formula & space group & system & method & remark & result \\
\hline
tetradymite (Bi2Te2S) & R-3m & Ni on Bi's site & r²SCAN+rVV10 with HSE06 band edges & - & number of unpaired electrons (q = +1) 0.00; number of unpaired electrons (q = 0) 1; number of unpaired electrons (q = -1) 2 \\
(010) C10H8Br4CdN2 surface & P21/c & top layer H, then Br, C (out of CN), a half layer of C, H, a half layer of C, a half layer of C, H, a half layer of C, N (out of CN), H and Br, from the bulk band edges & HSE06 & - & electron affinity (EA) 1.36 eV \\
kyanite-type Al2GeO5 & - & magnesium replacing aluminum, 2i site at (0.45, 0.71, 0.7) & r²SCAN with HSE06 band edges & further charges may be stable & number of unpaired electrons (q = 0) 1; number of unpaired electrons (q = -1) 0.00 \\
(010) ZrSe3 surface & Cmcm & top layer 2 Se, then Zr & r²SCAN+rVV10 & - & vertical relaxation of surface selenium (negative towards the centre of the slab) 0.01 Å \\